Computed values

Within vdW-DF2, SiH<sub>4</sub> on Pt(111) bearing a (2×2) quarter layer of O at fcc sites (not dissociated, surface concentration 0.94E14 cm-2) (remark: at best metastable, as a reacted form is lower in r2SCAN+rVV10) is found to have a shortest H_ads–Pt_surf bond distance of 1.93 Å.